Calculated properties

compound, system, method, remark, result
gas-phase dissociative electron attachment e⁻ + Zr(NCO)(NMe2)3 → Zr(NMe2)3⁻ + NCO, -, ωB97M-V//ωB97X-D3(BJ), not checked against measurements, thermochemical threshold energy at 0 K 5.38 eV
H interstitial in amorphous In-Si-O (In:Si = 5:1), -, HSE06 (relaxed in HSE06), a learned potential made the glass; not checked against measurements; the RPA puts such levels lower in energy, "standard deviation over sites of the transition level (+1/-1, counting only the hydride at -1) 0.14 eV"
"Ti(NMe2)4 adsorbed on W(110), with half a layer of O in threefold hollows (2×1)", "coverage 0.88 per nm², reacted: split into TiC6H18N3 (on O and W) and C2H6N (on W), 1 Ti-N bond opened", rev-vdW-DF2, not checked against measurements; other products may be lower, reactive adsorption energy from the gas (negative if exothermic) -2.31 eV
amorphous Ga-Zn oxide (Ga:Zn = 2:1), "Ga atom (bonded to 4 O at 1.80 to 1.88 Å), defect-free, quenched sample 3", r2SCAN, such values missed their lab check; a learned potential made the glass, quadrupole coupling C_Q of ⁷¹Ga -17.3 MHz; field-gradient asymmetry η 0.32
bare β-Si3N4(10-10), "surface N atom (bonded to 3 Si; 2.0 Å below the adsorbate-free surface's top heavy atom; one of 2 alike) beside intact adsorbed CO, coverage 0.76 per nm²", r2SCAN ΔSCF on r2SCAN+rVV10 geometries, "its lab check passed, but had no case like this; a bond of the surface opens", "core-level N 1s binding energy (from the vacuum level of the adsorbate-free surface, calibrated to one measured line) 403.33 eV; core-level N 1s binding-energy shift (relative to the substrate's own line) -0.18 eV; initial-state part of the N 1s shift (relative to the substrate's own line) -0.03 eV; final-state (screening) part of the N 1s shift (relative to the substrate's own line) -0.15 eV"
the reaction CoCp2* → Co(cyclo[CCHCHCHCH])(Cp)* + H* on Co/Si-terminated CoSi(100) precovered with 10.2 H per nm², 1.56 nm² cell, harmonic transition-state theory on RPBE//rev-vdW-DF2, "includes a transfer of charge that depends on the cell, and is probably overstated; may be too fast, as any rise to the separated fragments isn't counted", log10 of the forward rate constant in s⁻¹ (200 °C) 2.3; log10 of the forward rate constant in s⁻¹ (300 °C) 4.0; log10 of the forward rate constant in s⁻¹ (400 °C) 5.3
interstitial H near the interface of monoclinic HfO2(001) on amorphous SiO2, "0.2 Å into the amorphous SiO2 from interface 2, bonded to 1 O at charge +2, bonded to 1 Hf + 1 Si at charge -1, Fermi level at the VBM of monoclinic HfO2, against H2 molecules", HISS, "one site in one model; includes a wider rearrangement of the stack; its rebonding leaves an atom further out short of a bond; the H stays a proton, with its electrons on the stack's own atoms; not checked against measurements", formation energy (charge 0) 1.80 eV
bare Re(0001), "ordered monolayer of the phosphonic acid C8H19O3P (R-PO(OH)2 → RPO3H* + ½ H2, R = octyl), 4.36 molecules per nm², 2 per cell", rev-vdW-DF2, this kind of calculation missed its lab check; such tilts were far too large, mean tilt of the tails from the surface normal 41 degrees